formula  space group  system  theory  electron affinity (EA) [eV]
O1 Sr2 Te1(010)  #63  14.6 Å slab  HSE06 hybrid DFT  1.4
cesium selenide (Cs2Se)  #43  (010) slab, 9.6 Å slab  r2SCAN meta-GGA  0.6